Simulation summary

compound, symmetry, method, remark, "energy of mixing ΔE_mix (reference states: ZnS and ZnSe, both in space group F-43m) [meV/atom]"
Zn4Se3S, P-43m, MS2, doubtful: it includes the strain energy of another functional's geometry, 6.600